First-principles data

β-Si₃N₄(10-10) (NH₂: 4.5 nm⁻², NH: 4.5 nm⁻²), band of the rock of CH3 bonded to Si (mixed with the antisymmetric Si-C stretch of CH3 bonded to Si; motion of the slab's own bonds; the 3rd highest in wavenumber of 3 such; 2 modes per cell) at the reacting site after the step N-H* + SiMe3(NMe2) → N-SiMe3* + HNMe2, 1.3 nm² surface cell / rev-vdW-DF2 (remark: such values missed their lab check in r2SCAN+rVV10; the product may have lower forms; less sure, as it couples to atoms that were held) / intensity-weighted mean harmonic frequency 653 cm-1
α-Al₂O₃, C dopant on an Al site adjacent to a C dopant on an Al site (C_Al–C_Al), charge -2, Ci symmetry, local vibrational mode: the 3rd highest of 5, shared by the defect's C and C / PBEsol at r2SCAN's lattice (remark: its lab check passed, but had no case like this) / harmonic wavenumber 1353 cm-1
hydroxylated m-HfO₂(-111) with 2.3 terminal and 2.3 bridging OH groups per nm², band of the Mo-O stretch of O bonded to three Hf and Mo (mixed with the symmetric Mo-F stretch of F bonded to Hf and Mo; one mode per cell) at the reacting site after the step O-H* + MoF6 → O-MoF5* + HF, 1.3 nm² surface cell / rev-vdW-DF2 (remark: such values missed their lab check in r2SCAN+rVV10; other bonds also changed, which the equation doesn't show; the product may have lower forms) / harmonic wavenumber 533 cm-1
bare Ge(100), with buckled dimers (p(2×2)), band of the Ge-N stretch of N bonded to two C and Ge (mixed with the motion of the slab's own bonds; the lower in wavenumber of 2 such; one mode per cell) at the reacting site after the step Hf(NEtMe)4 → Hf(NEtMe)3* + NEtMe*, 1.3 nm² cell / rev-vdW-DF2 (remark: the product may have lower forms) / harmonic wavenumber 312 cm-1
monoclinic Ga₂O₃, C dopant on an O site adjacent to a Be dopant on a Ga site (C_O–Be_Ga), charge +1, at a 4-fold site of Ga, 4-fold site of Ga and a 3-fold site of O, C1 symmetry, local vibrational mode: the 2nd highest of 3, shared by the defect's Be and C / PBEsol at r2SCAN's lattice (remark: its lab check passed, but had no case like this) / harmonic wavenumber 1064 cm-1
α-cristobalite SiO2(101) with 4.9 single silanols per nm², band of the Si-O stretch of OH bonded to Si (2 modes per cell) at the reacting site before the step Mg-O-H* + Hf(NMe2)4 → Mg-O-Hf(NMe2)3* + HNMe2 (earlier: MgCp2 binds at O-H and loses Cp as CpH, then H2O replaces the grafted group's Cp with OH, releasing CpH), 1.6 nm² cell / r2SCAN+rVV10 (remark: such values missed their lab check in r2SCAN+rVV10; other bonds also changed, which the equation doesn't show) / intensity-weighted mean harmonic frequency 901 cm-1 / harmonic frequency with H replaced by D 901 cm-1
hydroxylated m-ZrO₂(001) (7.5 μ-OH per nm²), band of the bend of OH bonded to two Zr (the 3rd highest in wavenumber of 3 such; 2 modes per cell) at the reacting site before the step O-H* + HfCl4 → O-HfCl3* + HCl, 1.1 nm² surface cell / PBEsol (remark: such values missed their lab check in r2SCAN+rVV10; less sure, as it couples to atoms that were held) / intensity-weighted mean harmonic frequency 609 cm-1
4H-SiC in P6₃mc, Mg dopant on a Si site (Mg_Si), 4H polytype, charge +1, C3v symmetry, local vibrational mode: the 3rd highest of 3, mostly of atoms other than the defect's Mg, in a phonon gap / r2SCAN (remark: its lab check passed, but had no case like this) / harmonic wavenumber 647 cm-1 / ω_harm (²⁶Mg substituted for ²⁴Mg at the defect Mg) 646 cm-1
bare Mo(110), band of the umbrella of CH3 bonded to N (one mode per cell) at the reacting site after the step NMe2* → MeN=CH2* + H* (earlier: NMe2 is adsorbed alone), 1.1 nm² cell / rev-vdW-DF2 (remark: such values missed their lab check in r2SCAN+rVV10; the product may have lower forms) / harmonic wavenumber 1379 cm-1
Ru(0001), with a quarter layer of O in hcp hollows (2×2), band of the C-C stretch of CH bonded to two C and Ru (mixed with the bend of CH bonded to two C and Ru; skeletal bend at Ru bonded to two C and 9 Ru; the 4th highest in wavenumber of 4 such; one mode per cell) at the reacting site after the step RuCp2 → Ru(C5H5)* + C5H5*, 1.0 nm² cell / rev-vdW-DF2 (remark: such values missed their lab check in r2SCAN+rVV10; another conformer than in r2SCAN+rVV10; the product may have lower forms) / harmonic wavenumber 992 cm-1
hexagonal GaN, Li interstitial adjacent to a Fe dopant on a Ga site (Liᵢ–Fe_Ga), charge 0, Cs symmetry, local vibrational mode: the 3rd highest of 6, in a phonon gap / RPBE at r2SCAN's lattice (remark: its lab check passed, but had no case like this) / harmonic wavenumber 496 cm-1
otherwise bare Si(001)-2×1, band of the bend of CH bonded to three Si (2 modes per cell) at the reacting site before the step Cl* + H* → HCl(g) (at the two atoms of one dimer (Si-Cl and C-H)), 2.4 nm² surface cell / rev-vdW-DF2 / intensity-weighted mean harmonic frequency 936 cm-1
wurtzite AlN, native N interstitial adjacent to a Zr dopant on an Al site (Nᵢ–Zr_Al), charge 0, Cs symmetry, local vibrational mode: the only one / r2SCAN / harmonic wavenumber 1124 cm-1 / harmonic LVM frequency (defect nitrogen as ¹⁵N instead of ¹⁴N) 1108 cm-1 / harmonic wavenumber ν̃ with one nitrogen-14 atom 1.48 Å from the defect's nitrogen replaced by nitrogen-15 1107 cm-1
ZB ZnS(110) at a coverage of 1 H₂S per top-layer Zn (2/3 as H₂S*, 1/3 as SH* + H*), loss peak (mostly the S-H stretch of weakly hydrogen-bonded SH2 bonded to Zn; the higher in wavenumber of 2 such) in the infrared difference spectrum (after less before, reacting groups only, field normal to the surface, 20 cm-1 line width) of the step S-H* + SiMe3(NMe2) → S-SiMe3* + HNMe2, 1.2 nm² surface cell / r2SCAN+rVV10 (remark: the product may have lower forms) / harmonic wavenumber 2445 cm-1
Ir(111) with 0.25 ML of O in fcc hollows, (2×2), gain peak (mostly the O-H stretch of weakly hydrogen-bonded OH bonded to two Ir) in the infrared difference spectrum (after less before, reacting groups only, field normal to the surface, 20 cm-1 line width) of the step RuCp2 → C10H9Ru* + H* (RuCp2 dissociates at a C-H bond of a ring), 1.0 nm² surface cell / r2SCAN+rVV10 (remark: such values missed their lab check in r2SCAN+rVV10; the product may have lower forms) / harmonic wavenumber 3234 cm-1
2H-WSe₂, Se vacancy adjacent to a P dopant on a Se site (V_Se–P_Se), 2H polytype, at the measured lattice, charge -1, C1 symmetry, local vibrational mode: the highest of 3 / RPBE / harmonic wavenumber 368 cm-1
zinc-blende SiGe in F-43m, B on Si's site next to Sb on Si's site, an ordered alloy, charge 0, Cs symmetry, local vibrational mode: the 3rd highest of 3 / HSE06 at r2SCAN's lattice / harmonic vibrational frequency (64-site supercell, single k-point) 542 cm-1
pristine Al(111), band of the Al-Mo stretch of Mo bonded to three Al, two Cl and two O (mixed with the motion of the slab's own bonds; one mode per cell) at the reacting site after the step MoO2Cl2 → MoO2Cl* + Cl*, 1.1 nm² surface cell / r2SCAN+rVV10 (remark: such values missed their lab check in r2SCAN+rVV10; the product may have lower forms; less sure, as it couples to atoms that were held) / harmonic wavenumber 321 cm-1
amorphous InGaZnO₄ with 6.9 OH/nm², band of the O-H stretch of hydrogen-bonded OH bonded to Ga and In (one mode per cell) at the reacting site before the step O-H* + MoO2Cl2 → O-MoO2Cl* + HCl, 1.2 nm² surface cell / r2SCAN+rVV10 (remark: such values missed their lab check in r2SCAN+rVV10; one small patch, and a learned potential made the glass) / harmonic wavenumber 3369 cm-1 / harmonic frequency with H replaced by D 2458 cm-1
ZB GaAs, H interstitial adjacent to a Cu dopant on a Ga site (Hᵢ–Cu_Ga), charge -1, C3v symmetry, local vibrational mode: the highest of 2, mainly a stretch of As-H / r2SCAN (remark: rough, as the stretch pulls hard on its neighbours) / harmonic wavenumber 2010 cm-1 / harmonic vibrational frequency (64-site supercell, single k-point) 2018 cm-1 / ω_harm (defect H → D) 1429 cm-1
zinc-blende ZnSe in F-43m, In dopant on a Zn site adjacent to an Al dopant on a Zn site (In_Zn–Al_Zn), charge 0, Cs symmetry, local vibrational mode: the 2nd highest of 3 / RPBE at r2SCAN's lattice / harmonic vibrational frequency (64-site supercell, single k-point) 334 cm-1
zinc-blende InP in F-43m, H interstitial adjacent to a B dopant on an In site (Hᵢ–B_In), charge -1, C3v symmetry, local vibrational mode: the highest of 7 found about its light atoms, mainly a stretch of B-H / HSE06 at r2SCAN's lattice (remark: the defect has a further local mode, which wasn't calculated) / harmonic vibrational frequency (64-site supercell, single k-point) 2412 cm-1
zircon-type HfSiO₄, O vacancy adjacent to a N dopant on an O site (V_O–N_O), charge +3, C1 symmetry, local vibrational mode: the 2nd highest of 2, in a phonon gap / r2SCAN (remark: its lab check passed, but had no case like this) / harmonic wavenumber 759 cm-1 / harmonic LVM frequency (defect nitrogen as ¹⁵N instead of ¹⁴N) 741 cm-1